Simulation summary

bare Co(0001) slab, surface Co atom (bonded to 9 Co, and to C and Al of the adsorbate; 0.1 Å above the adsorbate-free surface's top heavy atom) beside intact adsorbed AlMe2Cl, coverage 1.19 per nm² by RPBE ΔSCF on r2SCAN+rVV10 geometries (remark: its lab check passed, but had no case like this; partly dissociated, with a bond stretched by over 18%; its calibration, in a metal, may not carry over; at best metastable, as a reacted form is lower; about the mean of a spin-split line) => Co 2p3/2 binding energy (referenced to the Fermi level, calibrated to one measured line) 778.28 eV